Computed values

Formula, Symmetry, System, Theory, Remark, Result
scheelite-type calcium tungstate, -, "Rh at the W position (RhW), 12.5% Rh substitution", WC, -, net spin magnetisation per cell 1 μB; maximum local spin moment 0.386 μB
LiNbO3-type zinc metastannate, -, "Ir at the Sn position (IrSn), site fraction 1/8", r2SCAN meta-GGA, -, net spin magnetisation per cell 1 μB; maximum local spin moment 0.574 μB
MnRh2S4, I41/amd, "Pt substituting for Rh, 1 in 8", AM05+U, doubtful, net spin magnetisation per cell 0.222 μB; maximum local spin moment 4.413 μB
Fe3Na3Se6H2O22, "P1, triclinic", near configuration, LDA+U, -, net spin magnetisation per cell 13 μB; maximum local spin moment 4.135 μB
Ir-Co-Ni-Al compound IrCoNiAl3, "P3m1, trigonal", "Ru at the Ni position (RuNi), site fraction 1/6", MS-B86bl, doubtful, net spin magnetisation per cell 6.427 μB
breyite (CaSiO3), P-1, "H substituting for O (site 1 of 9), 1 in 36", DFT (PBEsol), doubtful, net spin magnetisation per cell 0.111 μB; maximum local spin moment 0.013 μB
indium gallium aluminum antimonide (In2Ga2Al3Sb7), "P1, triclinic", "neutral In vacancy (VIn) (site 1 of 2), 28-atom host supercell", HSE03, doubtful, net spin magnetisation per cell 0.500 μB; maximum local spin moment 0.163 μB
potassium manganese selenide (K2MnSe2), "Ibam, orthorhombic", "neutral H in an interstitial position (H_i), 30-atom host supercell", DFT-LDA, not the ground state, net spin magnetisation per cell 29 μB; maximum local spin moment 4.413 μB
cesium sodium erbium fluoride (Cs2NaErF6), "I4/mmm, tetragonal", "K at the Cs position (KCs), site fraction 1/6", DFT (PBEsol), not the ground state; doubtful: a reported test of magnetic order or of stability may not show what is said of it, net spin magnetisation per cell 9 μB
Ruddlesden-Popper ZrBa2O4, -, "W at the Zr position (WZr), site fraction 1/5", r2SCAN meta-GGA, -, net spin magnetisation per cell 2 μB
nickel germanate, "Fd-3m, cubic", "Bi at the Ni position (BiNi), site fraction 1/8", DFT (PBEsol), -, net spin magnetisation per cell 13 μB; maximum local spin moment 1.543 μB
sodium magnesium copper fluoride (NaMgCuF6), "P312, trigonal", "neutral F vacancy (VF), 27-atom host supercell", DFT (PBEsol), -, net spin magnetisation per cell 5 μB; maximum local spin moment 1.087 μB
gallium aluminum antimonide (GaAl6Sb7), "R3m, rhombohedral", "neutral Sb vacancy (VSb) (site 7 of 7), 42-atom host supercell", HSE06 hybrid DFT, doubtful, net spin magnetisation per cell 0.500 μB; maximum local spin moment 0.076 μB
natrochalcite-type NaH3Co2Mo2O10, -, "Cu at the Co position (CuCo), site fraction 1/4", r²SCAN+rVV10, -, net spin magnetisation per cell 10 μB; maximum local spin moment 2.633 μB
hcp silver, "P63/mmc, hexagonal", "substitutional Fe atom (FeAg), site fraction 1/36", r2SCAN meta-GGA, doubtful, net spin magnetisation per cell 3.542 μB
hexagonal chromium disilicide, -, "Be at the Si position (BeSi), site fraction 1/18", r2SCAN meta-GGA, -, net spin magnetisation per cell 1.966 μB; maximum local spin moment 0.497 μB